[PBEsol] TaNbN2, (10-10) film, about 10 Å thick, with P for the outermost N: mean NN distance = 2.218 Å, thickness between the outermost atoms = 10.46 Å, nearest-neighbour distance from a substitution site to the rest of the slab = 2.554 Å